{"compound": "Bi2SbGaTe6", "system": "freestanding sheet", "method": "LDA", "valence band maximum below the vacuum level [eV]": 5.34}
{"compound": "TiV2O5(0 0 1) surface", "space_group": "#63", "system": "4.9 Å film", "method": "r2SCAN", "valence band maximum below the vacuum level [eV]": 3.94}
{"compound": "14H-PbI2", "space_group": "#156", "system": "freestanding sheet, 4 layers", "method": "r²SCAN+rVV10+SOC", "valence band maximum below the vacuum level [eV]": 6.21}
{"compound": "Pb3SnSe2Te2", "space_group": "Cm", "system": "(010) surface, 4.4 Å film", "method": "HISS", "valence band maximum below the vacuum level [eV]": 5.20}
{"compound": "CaPb2Br6", "space_group": "C2/m", "system": "sheet, 1 layer", "method": "MS1", "valence band maximum below the vacuum level [eV]": 7.14}
{"compound": "Cd4HgSeTe4", "space_group": "Cm", "system": "(010) surface, 4.5 Å film", "method": "TM", "valence band maximum below the vacuum level [eV]": 5.39}
{"compound": "TeSe2", "space_group": "#5", "system": "freestanding sheet, 2 layers", "method": "LDA", "valence band maximum below the vacuum level [eV]": 5.47}
{"compound": "CaHgBr2", "space_group": "R-3m", "system": "(11-20) surface, 14.5 Å film", "method": "rev-vdW-DF2", "remark": "doubtful: the result may owe much to the strain of another method's geometry", "valence band maximum below the vacuum level [eV]": 4.82}
{"compound": "AgCs3F4(1 0 0) surface", "space_group": "#71", "system": "8.1 Å film", "method": "HISS", "valence band maximum below the vacuum level [eV]": 4.98}
{"compound": "SnTiO3", "space_group": "P21/m", "system": "(010) surface, 3.7 Å film", "method": "r2SCAN", "valence band maximum below the vacuum level [eV]": 6.30}
{"compound": "Ge4Si", "space_group": "I41/amd", "system": "(001) surface, 14.0 Å film, hydrogen-capped", "method": "HISS", "valence band maximum below the vacuum level [eV]": 5.14}
{"compound": "In4S5Br", "system": "freestanding sheet, far pair", "method": "HSE06", "remark": "doubtful", "valence band maximum below the vacuum level [eV]": 4.64}
{"compound": "AlCuSe2(11-20) surface", "space_group": "#160", "system": "9.9 Å film", "method": "HSEsol", "remark": "doubtful: this k-mesh is coarse for a metal", "valence band maximum below the vacuum level [eV]": 5.67}
{"compound": "MnS6F2", "space_group": "C2/m", "system": "sheet, 2 layers", "method": "SOGGA", "remark": "not the ground state", "valence band maximum below the vacuum level [eV]": 4.95}
{"compound": "GaVO4", "space_group": "C2/m", "system": "(001) surface, 12.4 Å film", "method": "optB88-vdW", "valence band maximum below the vacuum level [eV]": 7.16}
{"compound": "NiMnS4", "system": "P atom occupying a S lattice site (P(S)) (next to 1 Mn and 2 Ni) in a sheet, 1 in 24", "method": "r2SCAN", "remark": "doubtful", "valence band maximum below the vacuum level [eV]": 5.84}
{"compound": "Hg3STe2(1 0 0) surface", "space_group": "#119", "system": "4.5 Å film", "method": "TASK", "valence band maximum below the vacuum level [eV]": 5.17}
{"compound": "CdInSbSe", "system": "(11-20) film, about 9 Å thick (on the ordered crystal's own axes), with P for the outermost Sb", "method": "HSE06", "valence band maximum below the vacuum level [eV]": 5.74}
{"compound": "MoRh2O6(0 0 1) surface", "space_group": "#136", "system": "13.5 Å film", "method": "HISS", "valence band maximum below the vacuum level [eV]": 4.35}
{"compound": "SiSbSe3", "space_group": "R-3", "system": "sheet, 2 layers", "method": "PBEsol+D3", "valence band maximum below the vacuum level [eV]": 5.23}
{"compound": "KSnF3", "space_group": "R-3", "system": "(10-11) surface, 10.7 Å film", "method": "r2SCAN", "valence band maximum below the vacuum level [eV]": 5.24}
{"compound": "Cd3Mg2SeTe4(11-20) surface", "space_group": "#160", "system": "4.5 Å film", "method": "TASK", "valence band maximum below the vacuum level [eV]": 5.95}
{"compound": "HfMnO4", "space_group": "P2/c", "system": "(010) surface, 5.1 Å film", "method": "HSE06", "remark": "not the ground state", "valence band maximum below the vacuum level [eV]": 8.39}
{"compound": "Al5P2As3(1 0 0) surface", "space_group": "#5", "system": "8.8 Å film", "method": "vdW-DF-cx", "valence band maximum below the vacuum level [eV]": 5.03}
{"compound": "ReCs3O4(1 0 0) surface", "space_group": "#121", "system": "6.7 Å film", "method": "PBEsol", "valence band maximum below the vacuum level [eV]": 2.69}
{"compound": "AgAlO2", "space_group": "P63/mmc", "system": "(10-10) surface, 7.5 Å film", "method": "HSE06", "valence band maximum below the vacuum level [eV]": 5.81}
{"compound": "Ag2CdGeSe2Te2", "space_group": "Fmm2", "system": "(110) surface, 9.2 Å film", "method": "HISS+SOC", "valence band maximum below the vacuum level [eV]": 5.75}
{"compound": "Fe2P2O7(0 1 0) surface", "space_group": "#12", "system": "4.0 Å film", "method": "optB88-vdW", "valence band maximum below the vacuum level [eV]": 5.04}
{"compound": "Zn3Se2Te(0 1 0) surface", "space_group": "#9", "system": "18.4 Å film", "method": "HSE06", "valence band maximum below the vacuum level [eV]": 6.04}
{"compound": "GaAg2BS4(1 0 0) surface", "space_group": "#82", "system": "13.7 Å film", "method": "r²SCAN+rVV10", "valence band maximum below the vacuum level [eV]": 5.92}
{"compound": "ZrHf4Se10", "space_group": "#12", "system": "freestanding sheet, 1 layer", "method": "TM", "valence band maximum below the vacuum level [eV]": 5.65}
{"compound": "LaTaN2O", "space_group": "Pbcm", "system": "(010) surface, 11.2 Å film", "method": "HSE06", "valence band maximum below the vacuum level [eV]": 5.76}